* K₃RbNi₂O₄ (Amm2): PBE+U (remark: doubtful: it includes the strain energy of another functional's geometry) energy relative to the composition-weighted average of Rb₂NiO₂ and K₂NiO₂ in their I4/mmm forms 5.942 meV per atom